DFT results

compound & system & functional & remark & result \\
\hline
Ni(001)/δ-MoN-structured MoN(10$\bar{1}$0) interface & - & r²SCAN+rVV10 & - & interfacial work of separation 3.33 J/m^2; metal–substrate work of adhesion W$_a$ (not exceeding 2σ_metal) 3.33 J/m^2; angle of contact 82 °; interfacial distance 1.56 Å \\
LaSe(100) on top of BaSe$_3$(100) & - & r²SCAN+rVV10 & this method failed a lab check: work of separation & interfacial work of separation 2.05 J/m^2 \\
Nb$_4$O$_5$(101) on top of HfTe$_5$(010) & - & r²SCAN+rVV10 & - & interfacial work of separation 1.04 J/m^2; minimum interfacial distance 2.70 Å; contact potential V$_c$ -1.22 eV \\
Ca(001)/wurtzite-structured AlN(10$\bar{1}$0) interface & - & r²SCAN+rVV10 with HSE06 band edges & - & electron barrier height 2.12 eV \\
CoSi$_2$(111) on top of ZnSe(110) & - & r²SCAN+rVV10 & this method failed a lab check: work of separation & interfacial work of separation 0.90 J/m^2 \\
NbIr(101) on top of RbSmS$_2$(10$\bar{1}$4) & - & r²SCAN+rVV10 & - & minimum interfacial distance 2.41 Å; dipole-induced potential shift at the interface 2.10 eV \\
substitutional B on the Si site at the GaP/Si(001) interface & areal density 0.84 × 10¹⁴ cm⁻² & r2SCAN & - & segregation energy relative to bulk silicon -0.25 eV \\
a-HfO$_2$/Rh$_3$Nb interface & - & r2SCAN & a learned potential made the glass & Φ$_m$ of the separated electrode 4.418 eV; rigid work of separation 2.064 J/m^2 \\